formula, space group, case, method, remark, result, experimental value
Y₂InSbTe₆, "Cm, #8", lattice parameters set to Bi₂InSbTe₆ values, r²SCAN, -, calculated bandgap 0.48 eV, -
YGaH6, R-3m, +1% biaxial strain in the (0001) plane, HSE06, -, volume 8.7 Å³/atom, -
Ti2VSi2, P4/mbm, -1% uniaxial strain along [110], MACE-MPA-0 (machine-learned potential), -, volume 14.6 Å³/atom, -
ordered CuSn₀.₅Si₀.₅O₃, "Pmm2, #25", -, HSE06+D3(BJ), not the ground state; without LO-TO splitting, highest optical phonon frequency at Γ 989 cm⁻¹, -
Cd₇S₄Te₂Se, "Imm2, #44", -, Stillinger-Weber (force field), -, polycrystalline shear wave velocity 2.417 km s⁻¹; Θ_D (elastic) 264.5 K, -
SrMg₂Sb₂, "I4/mmm, #139", -, r²SCAN, -, onset of the high-absorption region (α ≥ 10/μm) 2.002 eV; 589 nm reflectivity 43.27 %; n at 589 nm 4.694; absorption index k at 589 nm 0.822; n at 193 nm 0.785; absorption index k at 193 nm 2.125, -
Pt3CdO6, Cmmm, -, PBEsol, -, "lowest q = 0 optical phonon frequency ν_opt (minus sign if imaginary) 103.6 cm⁻¹; κ_l,avg (300 K) 41.78 W/(m K); average lattice thermal conductivity of the isotopically pure crystal at 300 K 42.94 W/(m K)", -
Zr₆Cr₃NiIr₂, "Cmmm, #65", -, SevenNet-0 (machine-learned potential), -, ΔH_f -0.36 eV atom⁻¹, -
LiPtF₆, "R-3, #148", -, r²SCAN, -, ΔH_f -1.74 eV atom⁻¹, -
SnSi4Ge2C, Cm, -1.5% biaxial strain in the (001) plane, HISS, -, calculated bandgap 0.00 eV, -
ZrTi3Se8, R-3m, -, r2SCAN+D3(BJ), -, ΔH_f -1.34 eV atom⁻¹, -
ordered CdS₀.₅Se₀.₂₅Te₀.₂₅, "R3m, #160", +0.75% strain applied along the [1-100] axis, HSE06, -, calculated minimum direct band gap 0.755 eV, -
Ag2ZnSnS4, I-42m, "+1.5% biaxial strain in the (001) plane, other dimensions held", r²SCAN, -, lowest q = 0 optical phonon frequency ν_opt (minus sign if imaginary) 46.20 cm⁻¹, -
scandium niobate, "C2/c, #15", -, PBEsol, -, G_Hill 57.52 GPa; Young's modulus (Voigt–Reuss–Hill average) 154.6 GPa; Hill-averaged Poisson ratio 0.344; v_L (polycrystal) 6.847 km s⁻¹; polycrystalline shear wave velocity 3.339 km s⁻¹, -
ThCdNAs, "R-3m, #166", -, PBEsol, doubtful, mean high-frequency relative permittivity 12.38; directionally averaged long-wavelength refractive index 3.518, -
beryllium peroxide, "Pa-3, #205", -, SevenNet-0 (machine-learned potential), -, volume 7.1 Å³/atom, -
Na3Sr3P2Sb, P-62m, -, r²SCAN, -, volume 27.3 Å³/atom, -
Pt3Rh, Pm-3m, -, r2SCAN+SOC, -, calculated bandgap 0.00 eV, -
In3SbS2, Immm, at 0.5 GPa, r2SCAN+SOC, -, volume 24.3 Å³/atom, -
Pb₂ZnSnTe₄, "P4mm, #99", -, TPSS, -, calculated bandgap 0.00 eV, -
CaHgO₂, "R-3m, #166", -, HSE06, -, unit-cell edge length a 3.608 Å; c 18.76 Å; density 6.421 g/cm³; mean NN distance 2.076 Å; distance from calcium to the closest atom in its first coordination shell 2.381 Å; maximum distance from Ca to its first-shell neighbors 2.381 Å, -
ordered Si₀.₅Sn₀.₅, "R-3m, #166", -, PBEsol, -, volume 26.7 Å³/atom, -
ordered AlAs₀.₂₅Sb₀.₇₅, "P-4m2, #115", +2% strain applied along the [100] axis, r²SCAN, -, "E(ε) − E(0) 3.073 meV atom⁻¹; σ (uniaxial, tension positive) 1.756 GPa", -
BaSrPtZn, "R3m, #160", -, vdW-DF-cx, doubtful, Fermi-surface average of v_F 2.981 10⁵ m/s, -
SrNiLiGa, "R3m, #160", -, PBEsol, -, density of states within about 0.2 eV of the Fermi energy 0.676 states/eV per atom; Fermi-surface average of v_F 3.900 10⁵ m/s, -
ScTa₃Ag₄, "I4mm, #107", -, r2SCAN+SOC, -, volume 17.9 Å³/atom, -
YScAl₂N₄, "C2/m, #12", "(001) in-plane biaxial strain of +4.5%, no out-of-plane cell relaxation", HSE06, -, calculated bandgap 2.03 eV, -
Pb₃HgSeTe₃, "Amm2, #38", -, PBEsol, -, bulk modulus K 31 GPa, -
ordered Al₀.₅Ga₁.₅Se₂Te, "Cm, #8", -, HSE06, without LO-TO splitting, highest optical phonon frequency at Γ 398 cm⁻¹, -
Mn₂Co, "P-3m1, #164", -, r²SCAN, -, total magnetic moment per atom 2.76 μ_B/atom, -
magnesium metaphosphate, "P-31m, #162", -, HSE06+BSE, -, ground-state direct-exciton binding energy 0.679 eV; energy of the lowest optically active exciton 7.969 eV; BSE refractive index at 589 nm 1.776, "MgP2O6 (amorphous): refractive index = 1.4974 (at 546.06 nm, melt-quenched glass)"
LiScAuAl, "F-43m, #216", -, mBEEF, -, ΔH_f -0.79 eV atom⁻¹, -